First-principles data

lone Bi adatom at a square-microfaceted A step on Al(111)
functional: transition-state theory on r²SCAN+rVV10
remark: this method missed its lab check on barriers
rate per path of descending the step by a hop (25 °C): 32000 s⁻¹
rate per path of descending the step by a hop (100 °C): 1.1e+06 s⁻¹
rate per path of descending the step by a hop (250 °C): 6.3e+07 s⁻¹
rate per path of descending the step by a hop (400 °C): 5.9e+08 s⁻¹

InSb (110) surface, otherwise clean, reaction C2H5* → H* + C2H4(g) (β-hydride elimination; the group's β H atom goes to a surface Sb atom that is three or more bonds from its site) at two bonded surface atoms (In-C2H5 and bare Sb), slab model with a 1.80 nm² lateral cell
functional: transition-state theory on RPBE//r²SCAN+rVV10
remark: not checked against measurements; the products lie above the transition state; this method's largest rise lies between other states
log10 of the rate constant of crossing the barrier in s⁻¹ (from the start of the path, 300 °C): -1.1
log10 of the rate constant of crossing the barrier in s⁻¹ (from the start of the path, 400 °C): 1.0
log10 of the rate constant of crossing the barrier in s⁻¹ (from the start of the path, 500 °C): 2.5

Zn4SeS3 [P-43m], Cr on Zn's site, an ordered alloy
functional: r²SCAN with HSE06 band edges
remark: this method missed its lab check
lowest stable charge: -1 e

zirconium interstitial in amorphous Ru80P20, seeded in the largest open-volume sites and relaxed, site-averaged
functional: r2SCAN
remark: not checked against measurements; a learned potential made the glass; other atoms move most in some hops
solution energy at the easiest hop's saddle (against bulk Zr): 1.19 eV

[Y(C3H3O4)(H2O)7]²⁺(aq), square antiprismatic, singlet, ligand bound by 1 carboxyl O, protonated at carboxyl O; ligand, in any protonation state: malonate
functional: B3LYP-D4/C-PCM with no outer waters
highest harmonic wavenumber: 3835 cm-1

gallium(III) nitride (GaN), Mn-for-Ga substitution paired with a N self-interstitial, charge -1, spin 2, about Cs symmetry, nucleus: Mn with 5 N at 1.92 to 2.12 Å, part of the defect and with the most spin
functional: DD-PBE0 on HSE06 geometries
remark: transition-metal guests' couplings missed their lab check; the orbital term is left out, and may be large
isotropic ⁵⁵Mn hyperfine coupling a: -103 MHz
axial ⁵⁵Mn hyperfine coupling b (A∥ = a + 2b): 21.9 MHz

monoclinic ZrO2 [P21/c], Al on Zr's site next to interstitial H, charge +1, spin 1/2, about C1 symmetry, nucleus: Al with 6 O at 1.88 to 2.17 Å, part of the defect, 2.95 Å from the atom with the most spin
functional: DD-PBE0 on HSE06 geometries
remark: a lower, rearranged state exists
quadrupole coupling eQVzz/h of ²⁷Al: 6.90 MHz
net spin on the atom (in its Voronoi cell): -0.003 electrons

a free-standing (100) film of 6 cation layers cut from cubic (fluorite, Fm-3m) CeO2, with 1 HCl taken up on each face per 29 Å² cell
functional: PBEsol on r²SCAN+rVV10 geometries
remark: not checked against measurements; sensitive to the arrangement of H
magnitude of the difference between its faces' vacuum levels: 0.00 eV

rhodium silicide (RhSi) [#62], Na diffusion via vacancies, Si-substitutional, in a pair with V_Si, axes chosen so that c > a > b
functional: r2SCAN
Bader charge of Na (at the transition state): 0.74 e
magnetic moment of Na (at the transition state): 0 μB
relaxation volume (at the transition state): 4.1 Å³
shortest Na-Rh distance (at the transition state): 2.45 Å
shortest Na-Si distance (at the transition state): 2.52 Å

gaseous RhCp(CO)(thf), name: carbonyl(cyclopentadienyl)(tetrahydrofuran)rhodium
functional: PBE0-D3(BJ)//ωB97X-D3(BJ)
remark: not checked against measurements
vertical ionization energy: 6.24 eV
adiabatic ionization energy: 5.92 eV
adiabatic electron affinity (the anion is in loosely held pieces): 0.91 eV

transition state of the gas-phase oxidative addition Ir(Me-amd)(CO)2 + Si2H6 → Ir(Me-amd)(SiH3)2(CO)2, singlet path; Me-amd: N,N'-dimethylacetamidinate
functional: ωB97X-D3(BJ)
Si-Si distance (breaking bond): 2.41 Å
Si-Si Mayer bond order (breaking bond): 0.90
Ir-Si distance (shorter forming bond): 2.62 Å
Ir-Si Mayer bond order (shorter forming bond): 0.30
Ir-Si distance (longer forming bond): 2.87 Å
Ir-Si Mayer bond order (longer forming bond): 0.12

second transition state in the aqueous cleavage of the Sn-O bond of SnF3-OSi(OH)3 (a cluster model of a silicate of Sn) by HF2⁻, 3 further explicit waters, etchant at 1 mol/L, a path on which the metal first binds the new group; at this point: Sn-F forms and H transfer
functional: ωB97M-V/SMD//B3LYP-D4
Sn-O Wiberg bond order (bond to the leaving group): 0.65
intrinsic atomic orbital charge on the central Sn: 2.15 e
intrinsic atomic orbital charge on the leaving O: -1.03 e
Sn-F Wiberg bond order (forming bond): 0.04

amorphous oxide of Ga and Zn in the atomic ratio 1:5, O atom (bonded to 1 Ga and 3 Zn at 1.83 to 2.14 Å), non-defective cell, melt-quench realization 7
functional: LAK on r²SCAN geometries
remark: such values missed their lab check; a learned potential made the glass
quadrupole coupling C_Q of ¹⁷O: 2.30 MHz

zinc blende GaN co-doped with 4.17% Sr and 4.17% Zr on the cation sites, cell and ions relaxed to zero stress, single Ga44Sr2Zr2N48 SQS cell
functional: r²SCAN+rVV10
effective coordination number of N: 3.9
mean bond length of N: 1.957 Å

gaseous CoF(iPr-amd), name: (N,N'-diisopropylacetamidinato)fluorocobalt
functional: ωB97X-D3(BJ)
zero-point energy: 6.732 eV

4H-silicon carbide [#186], As-for-Si substitution paired with a vanadium-for-Si substitution, 4H polytype, charge +1, spin 1/2, on the hexagonal site of Si and the quasi-cubic site of Si, about Cs symmetry, nucleus: C with 3 Si at 1.87 Å and 1 V at 1.97 Å, 1.97 Å from the atom with the most spin
functional: r²SCAN on HSE06 geometries
remark: in a test radical the isotropic part was over 25% off the all-electron value
isotropic ¹³C hyperfine coupling a: -12.9 MHz
axial ¹³C hyperfine coupling b (A∥ = a + 2b): 1.51 MHz